Simulation summary

HfNbC (Cm) by PET-OMat-S (machine-learned potential) (remark: doubtful: the cell and its end members may not have kept one structure) → mixing enthalpy with respect to P-3m1 Nb2C and P-3m1 Hf2C 14.4 meV per atom